DFT results

Q: What does harmonic transition-state theory on optB88-vdW//rev-vdW-DF2 give for the surface reaction H2O_ads → OH_ads + H_ads on Mo(321) with 2.7 × 10¹⁴ cm⁻² of preadsorbed CH2CHCH2 (in-plane cell area 1.11 nm²) (remark: the same calculation in rev-vdW-DF2 missed its lab check on clean surfaces' barriers; any barrier to entering the layer is left out)?
A: The log10 of the reaction probability per collision from the gas (300 °C, if the layer doesn't block it) is -0.1.

Task: estimate the DD-RSH-CAM result for a substitutional Ir impurity at the Sb site in rhombohedral Sb2Te3 [#166] (remark: this method missed its lab check).
Answer: only stable charge 0.00 e